Computed values

r2SCAN gives an O atom (bonded to 4 In; 3.02 Å from the defect) at an O vacancy holding two H (charge +2; as one H on metal and a hydroxyl; the missing O was bonded to 2 In, 1 Ga and 1 Zn; nearest metals Ga at 1.7 Å, Zn at 2.0 Å, In at 2.6 Å, In at 2.9 Å and Ga at 3.1 Å) in amorphous InGaZnO4 of low density (5.53 g/cm³) (remark: such values missed their lab check; a learned potential made the glass) a ¹⁷O quadrupolar coupling constant C_Q of 2.96 MHz and an electric field gradient asymmetry parameter of 0.41.